1. Ba$_{3}$AuZn$_{3}$ in C2/m: DFT-r2SCAN mean Bader charge (Ba) 1.07 e, mean Bader charge (Au) -1.24 e, mean Bader charge (Zn) -0.66 e
2. CuAu$_{4}$Zn$_{2}$Al in R-3m: DFT-r2SCAN mean Bader charge (Cu) 0.34 e, mean Bader charge (Au) -0.88 e, mean Bader charge (Zn) 0.64 e, mean Bader charge (Al) 1.93 e
3. Co$_{3}$Ni$_{4}$Ir in C2/m: DFT-r2SCAN mean Bader charge (Co) 0.18 e, mean Bader charge (Ni) -0.01 e, mean Bader charge (Ir) -0.53 e
4. EuSn$_{3}$I$_{8}$ in R-3m: r²SCAN+rVV10 mean Bader charge (Eu) 1.45 e, mean Bader charge (Sn) 0.97 e, mean Bader charge (I) -0.54 e
5. Pd$_{3}$AgAu$_{3}$ in P6$_{3}$/m: DFT-r2SCAN mean Bader charge (Pd) 0.01 e, mean Bader charge (Ag) 0.21 e, mean Bader charge (Au) -0.08 e
6. C11H18Cl3N3O3 in Pc: r²SCAN+rVV10 mean Bader charge (C) 0.55 e, mean Bader charge (H) 0.14 e, mean Bader charge (O) -1.25 e, mean Bader charge (N) -1.32 e, mean Bader charge (Cl) -0.28 e
7. Ba$_{2}$In in Pnma: DFT-r2SCAN mean Bader charge (Ba) 0.98 e, mean Bader charge (In) -1.96 e
8. Ti$_{2}$FeAl$_{2}$ in I4$_{1}$/amd: DFT-r2SCAN mean Bader charge (Ti) 1.14 e, mean Bader charge (Fe) -2.78 e, mean Bader charge (Al) 0.25 e
9. RbNaMoO4 in P21/m: DFT-r2SCAN mean Bader charge (Rb) 0.89 e, mean Bader charge (Na) 0.90 e, mean Bader charge (Mo) 2.65 e, mean Bader charge (O) -1.11 e
10. Au$_{9}$ZnIn$_{2}$ in P-1: DFT-r2SCAN mean Bader charge (Au) -0.27 e, mean Bader charge (Zn) 0.66 e, mean Bader charge (In) 0.90 e
11. Bi$_{7}$Ta$_{3}$O$_{18}$ in C2/m: DFT-r2SCAN mean Bader charge (Bi) 1.97 e, mean Bader charge (Ta) 3.04 e, mean Bader charge (O) -1.27 e
12. SrPd9As2 in I41/amd: DFT-r2SCAN mean Bader charge (Sr) 1.47 e, mean Bader charge (Pd) -0.19 e, mean Bader charge (As) 0.13 e
13. C$_{16}$H$_{12}$FeN$_{6}$S$_{4}$ in P2$_{1}$/c: r²SCAN+rVV10 mean Bader charge (Fe) 1.57 e, mean Bader charge (C) 0.25 e, mean Bader charge (N) -1.41 e, mean Bader charge (H) 0.18 e, mean Bader charge (S) 0.18 e
14. LiAgO$_{2}$ in P4$_{2}$/mmc: DFT-r2SCAN mean Bader charge (Li) 0.89 e, mean Bader charge (Ag) 1.12 e, mean Bader charge (O) -1.00 e
15. VRuP in P-62m: DFT-r2SCAN mean Bader charge (V) 1.22 e, mean Bader charge (Ru) -0.35 e, mean Bader charge (P) -0.87 e
16. Mg$_{8}$ZnN$_{6}$ in P6$_{3}$/mcm: DFT-r2SCAN mean Bader charge (Mg) 1.66 e, mean Bader charge (Zn) 0.90 e, mean Bader charge (N) -2.37 e
17. YbAgGe in P-62m: DFT-r2SCAN mean Bader charge (Yb) 1.45 e, mean Bader charge (Ag) -0.43 e, mean Bader charge (Ge) -1.02 e
18. w-aluminium nitride: DFT-r2SCAN mean Bader charge (Al) 2.49 e, mean Bader charge (N) -2.49 e
19. MgCo$_{3}$MnO$_{8}$ in C2: r²SCAN+U mean Bader charge (Mg) 1.78 e, mean Bader charge (Co) 1.54 e, mean Bader charge (Mn) 2.01 e, mean Bader charge (O) -1.05 e
20. Ni$_{12}$B$_{5}$As in Immm: DFT-r2SCAN mean Bader charge (Ni) 0.11 e, mean Bader charge (B) -0.19 e, mean Bader charge (As) -0.37 e
21. SrNiSi$_{3}$ in I4mm: DFT-r2SCAN mean Bader charge (Sr) 1.33 e, mean Bader charge (Ni) -0.73 e, mean Bader charge (Si) -0.20 e
22. Rb2Na3I5 in C2/m: r²SCAN+rVV10 mean Bader charge (Rb) 0.83 e, mean Bader charge (Na) 0.86 e, mean Bader charge (I) -0.85 e
23. ZnSc$_{5}$Se$_{4}$ in I4/m: DFT-r2SCAN mean Bader charge (Zn) -1.86 e, mean Bader charge (Sc) 1.57 e, mean Bader charge (Se) -1.50 e
24. YRuSi in Pnma: DFT-r2SCAN mean Bader charge (Y) 1.63 e, mean Bader charge (Ru) -1.27 e, mean Bader charge (Si) -0.35 e